{"compound": "Cd₃SeTe₂", "space_group": "P3̄m1", "method": "GGA-PBEsol", "electronic DOS in a window of about ±0.2 eV centered on the Fermi energy [states/eV per atom]": 0.368}
{"compound": "FeTe", "space_group": "P6₃/mmc", "method": "r²SCAN", "magnetic moment [μ_B/atom]": 1.39}
{"compound": "AuCuSn8", "space_group": "C222", "system": "+1% uniaxial strain along [010]", "method": "LDA", "electronic DOS in a window of about ±0.2 eV centered on the Fermi energy [states/eV per atom]": 0.465}
{"compound": "Mn₃Fe₃GaSi", "space_group": "R3m", "system": "uniaxially strained by +1% along [0001]", "method": "MACE-MPA-0 (machine-learned potential)", "energy relative to the unstrained structure [meV/atom]": 1.053, "longitudinal stress in uniaxial tension (+) or compression (−) [GPa]": 2.855}
{"compound": "GaAlNP", "space_group": "P3m1", "system": "[112̄0] axis strained by -3%, remaining dimensions unchanged", "method": "GGA-PBEsol", "⟨dNN⟩ [angstrom]": 2.016, "d_min(Ga–first shell) [angstrom]": 2.057, "maximum distance from Ga to its first-shell neighbors [angstrom]": 2.321}
{"compound": "Rb₆ClBr₅", "space_group": "C2/m", "system": "biaxial ε∥ = +1%, (100) plane", "method": "MACE-MPA-0 (machine-learned potential)", "volume per atom [A^3/atom]": 36.5}
{"compound": "ordered Ge₀.₂Si₀.₈C", "space_group": "I4̄m2", "system": "biaxial ε∥ = +1.6%, (001) plane", "method": "GGA-PBE", "calculated smallest direct gap [eV]": 1.496}
{"compound": "HfTa₂C₃", "space_group": "Cmcm", "method": "LDA", "electronic DOS in a window of about ±0.4 eV centered on the Fermi energy [states/eV per atom]": 0.284}